unsupported (110) slab of rutile TiO$_{2}$ (space group P42/mnm) containing 6 cation layers, 2×1 cell, bare, doped with 1 Y for Ti and 1 interstitial H per 38 Å² cell, dopants in the middle layers
functional: r2SCAN+rVV10
remark: not checked against measurements
ECN_av(Y): 5.9
⟨d$_{bond}$⟩ of Y: 2.177 Å
mean Y Bader charge: 2.23 e
nearest Y–H separation: 3.98 Å
bond-vector change averaged over bonds far from the dopants: 0.02 Å

the reaction Ru(Me-amd)2(CO)2(g) + AlH(CH3)2(g) → RuAl(s) + 3 C2H4(g) + 4 HCN(g) + 2 CO(g) + 9/2 H2(g), Me-amd: N,N'-dimethylacetamidinate
functional: ωB97M-V with measured sublimation enthalpies and rev-vdW-DF2's formation energy of the solid
remark: this method missed its lab check
reaction enthalpy at 298 K: 6.47 eV

reaction AlH(N(CH3)2)2* → Al(N(CH3)2)2* + H* on Al-terminated NiAl(100)
functional: harmonic transition-state theory on RPBE//rev-vdW-DF2
log10 of the forward rate constant in s⁻¹ at 200 °C: 8.3
log10 of the forward rate constant in s⁻¹ at 300 °C: 9.2
log10 of the forward rate constant in s⁻¹ at 400 °C: 9.8
log10 k$_{b}$ (s⁻¹ per site, unit coverages) at 300 °C: 8.6
log10 of the fraction of gas-phase collisions with the surface that lead to reaction at 300 °C: 0.0

H-decorated N_Si near the (001) Si–Si$_{3}$N$_{4}$ interface, 2.1 Å into the Si from interface 1
functional: TASK
remark: one site in one model; one charge is only metastable; includes a wider rearrangement of the stack; its depth differs with its charge; the same calculation in HSE06 missed its lab check
defect level (0/-1) above E$_{V}$ of silicon: 1.58 eV
defect level (-1/-2) above E$_{V}$ of silicon: 1.41 eV

bare monoclinic HfO2(-111), surface Hf atom (bonded to 6 O, and to Cl of the adsorbate; 1.4 Å below the adsorbate-free surface's top heavy atom; Hf-O 2.07 to 2.13 Å, Hf-adsorbate Cl 2.93 Å; one of 2 alike) beside the adsorbed product of the step SiCl3* → SiCl2* + Cl* (earlier: Si2Cl6 dissociates at its bond to SiCl3; SiCl3 = trichlorosilyl), coverage 0.76 per nm²
functional: r2SCAN on r2SCAN+rVV10 geometries
remark: the product may have lower forms
ground-state QTAIM charge of Hf: 2.61 e
final-state Bader charge of Hf, including the core-hole charge: 2.74 e

Zr–O bond cleavage in Zr(OH)$_{3}$-OZr(OH)$_{3}$ (a cluster model of ZrO$_{2}$) by H$_{3}$PO$_{4}$ in aqueous solution, 1 further explicit water, etchant at 1 mol/L, a path on which the metal first binds the new group
functional: ωB97M-V/C-PCM//B3LYP-D4
remark: this method missed its lab check; in ωB97M-V/SMD it lies below a neighboring minimum, so is no barrier from that side; includes the metal's uptake of water; the metal may hold too few waters; forms with a further bridge, which can be much lower, were left out
G$_{rel}$ of the 1st TS (forming Zr–O bond, 25 °C, zero at separated reactants): -52.8 kJ mol⁻¹

reaction Al(CH3CH(CH2)CH3)2* + ZrCpCl3* → Al(CH3CH(CH2)CH3)2Cl* + ZrCpCl2* on Al-terminated D023-ZrAl3(110)
functional: RPBE//rev-vdW-DF2
remark: only an estimate, as no saddle converged
barrier height from the separately adsorbed reactants: 0.42 eV

hexagonal BN, Si-H pair (Si$_{\mathrm{B}}$–H$_{\mathrm{i}}$), at the measured lattice, charge +1, spin 1/2, about Cs symmetry, nucleus: Si with 3 N at 1.69 to 1.80 Å, part of the defect and with the most spin
functional: hybrid DFT (HSE06)
remark: this charge is never the stable one; the isotropic part lacks core polarization
smallest-magnitude principal value of the ²⁹Si hyperfine tensor: -927 MHz
intermediate-magnitude principal value of the ²⁹Si hyperfine tensor: -929 MHz
²⁹Si principal hyperfine coupling constant of largest magnitude: -1118 MHz

the second intermediate in the aqueous cleavage of the Si-O bond of Si(OSiH3)(OH)2-OSiH3 (a cluster model of SiO2) by water, 4 further explicit waters, in pure water, associative path; at this point: adduct
functional: ωB97M-V/SMD//B3LYP-D4
Wiberg bond order (WBO) of the silicon–oxygen bond to the leaving group: 0.50
IAO partial charge of the central Si: 1.85 e
intrinsic atomic orbital (IAO) charge of the departing oxygen: -1.01 e

Ga$_{2}$O$_{3}$ (amorphous), H atom (of a hydroxyl; nearest O at 0.979 and 2.00 Å; its O has Ga at 1.82 Å (which has 4 O), Ga at 2.04 Å (4 O)) at interstitial H (charge -1; as a hydroxyl; nearest metals Ga at 2.4 Å, Ga at 2.6 Å, Ga at 3.0 Å, Ga at 3.4 Å and Ga at 3.4 Å)
functional: HSE06 on r2SCAN geometries
remark: such values missed their lab check, which had only other elements; a learned potential made the glass; metals trap two of the electrons; includes a lasting rearrangement of the glass
nuclear quadrupole coupling constant C_Q of ²H: 0.255 MHz
electric field gradient asymmetry parameter: 0.07

F2 adsorbed on GaN(0001), with OH on three in four of the top Ga atoms and H2O on the rest, coverage 0.95 per nm², intact
functional: r2SCAN+rVV10
remark: the slab has an unscreened polarization field; the surface is metastable, as it has a lower form; at best metastable, as a reacted form is lower in r2SCAN+rVV10
Bader net charge on the adsorbed molecule or its fragments: -0.33 e
shift in the local vacuum level above the surface upon adsorption: 0.58 eV

clean Cu(111) surface after addition of 6.1 N/nm², recoil ejection of N from the surface, kick along the outward normal to the N atom, which has 4 N-Cu bonds to the surface and lies 0.16 Å below the highest atom, 0.66 nm² cell at 0 K, one trajectory after a recoil of 6.124 eV
functional: r2SCAN molecular dynamics
maximum attractive force on the departing N atom: 3.98 eV/Å
outward z-displacement of N at max. force: 0.89 Å
polar angle of the outgoing velocity as the N comes free: 28 degrees
lateral KE of the ejected N as it comes clear: 0.08 eV
E$_{kin}$ of the slab at the instant the ejected N clears the surface: 0.27 eV
greatest atomic displacement in the substrate at the instant the recoiling N escapes: 0.49 Å

amorphous SiO$_{2}$ surface with 4.1 fluorine atoms per square nanometer, etch step (*O)2SiF2 + HCl(g) → (*O)SiClF2 + *OH (HCl breaking the Si-O back bond; once the site has reacted with 1 HF), at the Si that starts bonded to F at 1.56, F at 1.57, O at 1.60 and O at 1.60 Å, whose 1.60 Å bond breaks, 1.45 nm² cell
functional: HSE06-D3(BJ)//r2SCAN+rVV10 with a CCSD(T) cluster correction
remark: r2SCAN+rVV10 missed its lab check on barriers; one patch of a glass that a learned potential made; one site of one small amorphous model; the surface is metastable, as it has a lower form
E$_{act}$ (adsorbed reactants → TS): 1.59 eV
relative TS energy (separated reactants = 0): 1.33 eV
backward activation energy E$_{a}$,b: 1.08 eV
E$_{a}$,overall (largest value of later-state energy minus earlier-state energy): 1.59 eV

the reaction cyclo[CH(Si)CHCHCHCH]* → (Cp)* + Si* on Co/Si-terminated CoSi2(110)
functional: r2SCAN+rVV10//rev-vdW-DF2
remark: the same calculation in rev-vdW-DF2 missed its lab check
intrinsic activation energy of the surface step, from the adsorbed reactant: 0.84 eV

(2×1)-reconstructed silicon (100) surface with one hydrogen atom bonded to each dimer atom, one impact of a neutral 25 eV H atom, incident along the normal, on a line that passes 1.92 Å from Si 1.2 Å below the top and 0.14 Å from Si 2.5 Å below the top, slab at 0 K
functional: r2SCAN molecular dynamics
remark: the pseudopotentials make the closest collision's repulsion too low; one trajectory, not a mean
largest depth attained by H along the inward normal from the uppermost host atom (negative above it): 1.80 Å
distance of closest approach between the projectile and any H atom: 0.52 Å
distance of closest approach between the projectile and any Si atom: 0.69 Å
peak recoil kinetic energy of any single Si atom in the slab: 3.13 eV
peak recoil kinetic energy of any single H atom in the slab: 1.37 eV

amorphous Ga-Zn oxide (Ga:Zn = 1:1), O atom (neighbours Ga at 1.80 Å (which has 4 O), Zn at 1.94 Å (5 O), Zn at 1.96 Å (4 O)), defect-free, quenched sample 2, 1 eV broadening, energy scale calibrated to ZnO's measured peak
functional: r2SCAN with a full core hole
remark: not checked against measurements; a learned potential made the glass
O K-edge absorption intensity at the top of peak 1 of 3 (as a cross section): 0.89 Mb
X-ray absorption cross-section σ at the 2nd of 3 O K-edge peaks: 0.68 Mb
O K-edge absorption cross section at the 3rd of 3 peaks: 0.55 Mb

interstitial fluorine in amorphous indium gallium zinc oxide (In:Ga:Zn = 2:1:1), mean over 3 sites with 1 In + 1 Ga + 1 Zn around the defect's anion, Fermi level at the conduction band minimum, against ½F2
functional: hybrid DFT (HSE06)
remark: a learned potential made the glass; not checked against measurements
energy required to form the defect in charge state -1: -2.97 eV

adsorbed SiH$_{2}$I$_{2}$ on bare Ti(0001), coverage 0.84 per nm², reacted: split into SiH (on Ti), H (on Ti) and 2 × I (on Ti), 1 Si-H and 2 I-Si bonds opened
functional: rev-vdW-DF2
remark: the program warned about an electronic state
minimum I-Ti distance between adsorbate I and surface Ti: 2.78 Å

the aqueous oxidation of the Si-Si bond of SiF3-Si(GeH3)3 (a cluster model of SiGe) by peracetic acid, 3 further explicit waters, etchant at 1 mol/L, an alternative to the lowest path found, multistep oxidation
functional: PBE0-D3(BJ)/SMD//B3LYP-D4
remark: this method missed its lab check
Gibbs free energy of activation ΔG‡ at 25 °C for the greatest climb from the reactants or any previously reached minimum: 55.4 kJ mol⁻¹

clean InSb (110), reaction PH2C(CH3)3(g) → PHC(CH3)3* + H* (dissociative adsorption; PHC(CH3)3 goes to the In atom and H to the Sb atom) at two bonded surface atoms (bare In and bare Sb), 1.80 nm² cell
functional: ωB97M-V//r2SCAN+rVV10
remark: r2SCAN+rVV10 missed its lab check on barriers
barrier height referenced to the adsorbed state: 1.88 eV
saddle-point energy relative to the separated reactants: 0.79 eV
ΔE‡_rev: 1.18 eV

non-crystalline In-Ga oxide of metal composition In:Ga = 3:1, In atom (bonded to 5 O; 2.88 Å from the defect) at interstitial H (charge -1; as H on metal; nearest metals In at 1.7 Å, In at 2.1 Å, In at 2.9 Å, Ga at 3.0 Å and In at 3.6 Å)
functional: DFT (r2SCAN)
remark: not checked against measurements; a learned potential made the glass; usually not the lowest form at this charge; includes a lasting rearrangement of the glass; without the cell's charged background, about 0.2 eV higher per unit of positive charge; with the core hole its sign may differ
ΔE$_{B}$(In 1s, initial state) with respect to the pristine-film In average: -0.01 eV
initial-state contribution to the In 1s binding energy shift, referenced to the same atom with no defect present: -0.27 eV

bare tetragonal SrTiO$_{3}$(001), SrO-ended, after 0.8 O per nm² were each replaced by 2 Cl, reaction O(surface) + Cl2(g) → 2 Cl(surface) + 1/2 O2(g), 1.21 nm² cell
functional: r2SCAN+rVV10
remark: not checked against measurements
avg. reaction energy, zero to current coverage: -3.06 eV

atomic Br adsorbate on Si-terminated tetragonal MoSi$_{2}$(112) with a preadsorbed Br density of 6.5 per nm², 1.24 nm² cell
functional: rev-vdW-DF2
remark: the surface itself rearranges; the layer has a lower arrangement that the search missed
net adsorbate charge (Bader partitioning of the electron density): -0.54 e
adsorbate-induced work function change: -0.11 eV
highest harmonic wavenumber of the adsorbate: 173 cm^-1

SiO$_{2}$ (nitrided) on SiC (4H polytype, polar planes), O vacancy (charge +2; 3.9 Å into the amorphous SiO2 from the interface at the Si face (0001) of 4H-SiC; nearest its centre are O at 2.3 Å, Si at 2.3 Å and Si at 2.5 Å) in a stack
functional: PBEsol on HSE06 geometries
remark: atoms' shifts narrowly missed their lab check; one small model of the interface
defect-induced initial-state O 1s CLS of a single atom at 3.9 Å from the centre of the defect: 0.80 eV
defect-induced initial-state Si 2p CLS of a single atom at 4.0 Å from the centre of the defect: 1.70 eV
defect-induced initial-state Si 2p CLS of a single atom at 4.1 Å from the centre of the defect: 1.53 eV
defect-induced initial-state Si 2p CLS of a single atom at 4.2 Å from the centre of the defect: 0.66 eV